Computed values

Within HSE, BaSrZr2O6 in P-6m2 (remark: doubtful: the cell and its end members may not have kept one structure) is found to have an energy of mixing from BaZrO3 and SrZrO3 in the P63/mmc structure of 4.165 meV/atom.